DFT results

Crystal & Case & Method & Remark & Result \\
\hline
freestanding (101)-oriented tetragonal Hf0.5Zr0.5O2 (P42/nmc) thin film with a thickness of 6 cation layers & Miller indices w.r.t. a = 3.6, b = 3.6, c = 5.2 Å, alternating Hf/Zr planes, clean, 1 V_O and 2 Sc_Hf per 45 Å², subsurface dopants (cation layer 2) & r²SCAN on r²SCAN+rVV10 geometries & not checked against measurements; the doped film is only metastable & scandium dissolution energy (bixbyite Sc2O3 in, monoclinic HfO2 out) -0.170 eV per Sc; doping-induced change in the vacuum level difference (dopant-side surface minus opposite surface) -0.96 eV \\
freestanding (101)-oriented tetragonal ZrO2 (P42/nmc) thin film with a thickness of 6 cation layers & indexed using lattice constants 3.6 × 3.6 × 5.2 Å, uncoated, 1 V_O and 2 Zr-site Sc per lateral cell of 45 Å², dopants confined to the outermost cation plane & PBEsol on r²SCAN+rVV10 geometries & not checked against measurements & scandium dissolution energy (bixbyite Sc2O3 in, monoclinic ZrO2 out) -0.016 eV per Sc; doping-induced change in the vacuum level difference (dopant-side surface minus opposite surface) -0.22 eV \\